Calculations on a neutral Pd-on-Ge antisite defect in GePd4 (Cmmm) (30-atom cell) with r²SCAN yield a mean outward NN displacement Δr around the defect of 0.101 Å and a largest host-atom relaxation distance of 0.122 Å.
Calculations on a neutral Mg vacancy in BaIn8Mg4 (C2/m) (26-atom cell) with r²SCAN yield a mean outward NN displacement Δr around the defect of -0.084 Å and a largest host-atom relaxation distance of 0.178 Å.
With r²SCAN, we obtain for a neutral N vacancy (site 2 of 2) in Ca3CrN3 (Cmcm) (28-atom cell) a mean outward NN displacement Δr around the defect of 0.087 Å and a largest host-atom relaxation distance of 0.117 Å.
With r²SCAN, we obtain for a neutral Al vacancy (site 1 of 4) in Al9Cu2Ir (P4/mmm) (48-atom cell) a mean outward NN displacement Δr around the defect of -0.056 Å and a largest host-atom relaxation distance of 0.270 Å.